Calculated properties

Within r2SCAN, the (100) NbCuGaAl surface (Pmmm) is found to have a surface energy γ of 1.9 J m⁻².